| crystal | space group | case | functional | remark | result |
|---|---|---|---|---|---|
| Ba2La2InGa3Al4 | I4mm | at the lattice parameters of Ba2Sr2InGa3Al4 | PBEsol | - | frequency of the lowest Γ-point optical mode (negative values denote imaginary frequencies) 58.55 cm⁻¹ |
| Mg3Cd4S5Se2 | R3m | - | r2SCAN | - | frequency of the lowest Γ-point optical mode (negative values denote imaginary frequencies) 24.31 cm⁻¹ |
| palladium dioxide | P-3m1 | - | LDA+U | doubtful: it relaxed to a cell whose proportions differ from the given one's by over 8% | frequency of the lowest Γ-point optical mode (negative values denote imaginary frequencies) 512.1 cm⁻¹ |
| CaAl2Si2 | P63/mmc | - | PBEsol | - | frequency of the lowest Γ-point optical mode (negative values denote imaginary frequencies) 75.92 cm⁻¹; basal-plane resistivity due to electron-phonon scattering at room temperature 24.93 micro-ohm cm; phonon-limited resistivity along the c axis at room temperature 22.84 micro-ohm cm; e-ph coupling constant 0.234; electron mean free path λ (300 K) 14.18 nm |